{"formula": "Ti₈FeCo₇", "sg": "Fd3̄m", "case": "long dopant–dopant distance", "xc": "EAM (force field)", "interaction energy of the pair (negative for attraction) [eV]": 0.001}
{"formula": "Ru2Sn3Pb", "sg": "Fmm2", "xc": "r²SCAN", "density of states within about 0.4 eV of the Fermi level [states/eV per atom]": 0.666, "shear modulus (Hill average) [GPa]": 61.44, "Young's modulus (Hill average) [GPa]": 158.0, "energy of mixing from RuSn2 and RuPb2 in the I4/mcm structure [meV/atom]": 14.48, "Poisson's ratio (Hill average)": 0.286, "longitudinal speed of sound in a polycrystal [km/s]": 4.412}
{"formula": "VNbO₄(001) surface", "sg": "I4₁/a", "case": "7.6 Å thick film", "xc": "HISS", "ionization energy [eV]": 7.22}
{"formula": "Ba3SrMg4", "sg": "P4/mmm", "case": "neutral Mg vacancy (8-fold site), 32-atom cell, from the pure elements", "xc": "r²SCAN", "defect formation energy [eV]": 0.47}
{"formula": "SrMg₂P₂O₈(101̄1) surface", "sg": "P3̄", "case": "3.9 Å thick film", "xc": "r²SCAN", "calculated band gap [eV]": 4.74}
{"formula": "Mg₄NiPtS₈", "sg": "C2/m", "xc": "r²SCAN", "density [g/cm³]": 3.721, "mean distance to the nearest neighbour [Å]": 2.372, "lattice constant a [Å]": 12.68, "lattice constant b [Å]": 7.111, "lattice constant c [Å]": 7.297, "β of the conventional cell [°]": 124.5}
{"formula": "Pt₂CuAl", "sg": "P4/mmm", "case": "substitutional Na impurity at the Al site, 1 out of 8", "xc": "MACE-MPA-0 (machine-learned potential)", "substitution energy [eV]": 2.44}
{"formula": "FeIr₃", "sg": "Pm3̄m", "case": "substitutional In impurity at the Ir site, 1 out of 24", "xc": "GGA-PBEsol", "remark": "doubtful", "density of states within about 0.4 eV of the Fermi level [states/eV per atom]": 1.089, "spin polarisation near the Fermi level [%]": -1.82, "net spin moment of the cell [μB]": 0.258, "largest spin moment on one atom [μB]": 2.396}
{"formula": "Ga₂B₂P₃Sb", "sg": "P1", "case": "substitutional Te impurity at the P site (site 2 of 6), 1 out of 12", "xc": "PBEsol+D3(BJ)", "remark": "doubtful: it includes the strain energy of another functional's geometry", "substitution energy [eV]": 1.76}
{"formula": "ordered Ga₀.₃₇₅Al₀.₆₂₅P₀.₅As₀.₅", "sg": "R3m", "case": "neutral Al vacancy (site 3 of 5), 48-site supercell", "xc": "HSE", "calculated widest gap near the Fermi level [eV]": 1.097, "calculated gap between filled and empty levels [eV]": 0.000, "net spin moment of the cell [μB]": 3, "largest spin moment on one atom [μB]": 0.409}
{"formula": "Zr₂InN MAX phase", "case": "substitutional Sn impurity at the In site, 1 out of 8", "xc": "r2SCAN+SOC", "density of states within about 0.4 eV of the Fermi level [states/eV per atom]": 0.389}
{"formula": "PtN2", "sg": "Pa-3", "case": "Cl substituting for Pt, 1 in 8", "xc": "optB88-vdW", "remark": "doubtful: it includes the strain energy of another functional's geometry", "substitution energy [eV]": 5.08}